Calculated properties

With HSE06, we obtain for MgMnTi₂O₆ (R3) a maximum atomic magnetic moment μ_max of 4.16 μB, a μ0M of 0.00 T and a min(E_non-FM) − EFM of -3 meV per magnetic atom.

With r2SCAN, we obtain for δ-titanium hydride (Fm3̄m) (remark: the magnetic order is undecided) a maximum atomic magnetic moment μ_max of 0.14 μB, a μ0M of 0.12 T, an unsigned degree of spin polarisation at EF of 11 % and a min(E_non-FM) − EFM of 2.1 meV per magnetic atom.

With r2SCAN, we obtain for Sc₃CoSb₂ (Pnma) a maximum atomic magnetic moment μ_max of 0.72 μB, a μ0M of 0.00 T, an unsigned degree of spin polarisation at EF of 0.00 % and a min(E_non-FM) − EFM of -6 meV per magnetic atom.

With r²SCAN+U, we obtain for Er₂NpO₆ (P4₂/mnm) (remark: 4f moments left out; the magnetic order is undecided) a maximum atomic magnetic moment μ_max of 1.06 μB, a μ0M of 0.00 T and a min(E_non-FM) − EFM of 0.0 meV per magnetic atom.

Calculations on Cu16Hg7ReSi8Te24S8 (Cm) with r2SCAN (remark: the magnetic order is undecided) yield a maximum atomic magnetic moment μ_max of 1.35 μB, a μ0M of 0.00 T, an unsigned degree of spin polarisation at EF of 0.00 % and a min(E_non-FM) − EFM of -4 meV per magnetic atom.

Calculations on GdRu₄Sn₄Sb₂ (I4̄2m) with r2SCAN (remark: the magnetic order is undecided) yield a maximum atomic magnetic moment μ_max of 7.07 μB, a μ0M of 0.00 T, an unsigned degree of spin polarisation at EF of 0.00 % and a min(E_non-FM) − EFM of -1 meV per magnetic atom.

Calculations on Sr₂₄TaW₇O₄₈ (P1̄) with r²SCANh (remark: the magnetic order is undecided) yield a maximum atomic magnetic moment μ_max of 0.24 μB and a μ0M of 0.01 T.

With r²SCAN+rVV10, we obtain for V₅Mo₄Al (P4/mmm) a maximum atomic magnetic moment μ_max of 0.78 μB, a μ0M of 0.00 T, an unsigned degree of spin polarisation at EF of 0.00 % and a min(E_non-FM) − EFM of -10 meV per magnetic atom.

With r²SCAN+rVV10, we obtain for PaMnSi₂ (Pnma) a maximum atomic magnetic moment μ_max of 2.55 μB, a μ0M of 0.00 T, an unsigned degree of spin polarisation at EF of 0.00 % and a min(E_non-FM) − EFM of -20 meV per magnetic atom.

Calculations on ZrPdAl (Amm2) with r2SCAN yield a maximum atomic magnetic moment μ_max of 0.52 μB, a μ0M of 0.16 T, an unsigned degree of spin polarisation at EF of 7 % and a min(E_non-FM) − EFM of 5 meV per magnetic atom.

With r2SCAN, we obtain for Mg₂Co₃Si (P6₃/mmc) a maximum atomic magnetic moment μ_max of 1.64 μB, a μ0M of 0.00 T, an unsigned degree of spin polarisation at EF of 0.00 % and a min(E_non-FM) − EFM of -18 meV per magnetic atom.

Calculations on Ba₄Cu₂Sc₂O₉ (Fmmm) with r2SCAN yield a maximum atomic magnetic moment μ_max of 0.23 μB, a μ0M of 0.00 T and a min(E_non-FM) − EFM of -4 meV per magnetic atom.

Calculations on Cs₂Ni(NO₃)₄ (P1̄) with r²SCAN+rVV10 (remark: the magnetic order is undecided) yield a maximum atomic magnetic moment μ_max of 1.63 μB, a μ0M of 0.08 T and a min(E_non-FM) − EFM of 0.0 meV per magnetic atom.

Calculations on Sr3LaV3O10 (P4/mmm) with r2SCAN (remark: the magnetic order is undecided) yield a maximum atomic magnetic moment μ_max of 1.19 μB, a μ0M of 0.05 T, an unsigned degree of spin polarisation at EF of 19 % and a min(E_non-FM) − EFM of -16 meV per magnetic atom.

With r²SCAN+rVV10, we obtain for Mn3FeS6 (R-3) a maximum atomic magnetic moment μ_max of 3.79 μB, a μ0M of 0.47 T, an unsigned degree of spin polarisation at EF of 100 % and a min(E_non-FM) − EFM of -150 meV per magnetic atom.

Calculations on Cu5Cr2O10 (P-1) with r²SCAN+U+rVV10 yield a maximum atomic magnetic moment μ_max of 0.68 μB, a μ0M of 0.00 T and a min(E_non-FM) − EFM of -76 meV per magnetic atom.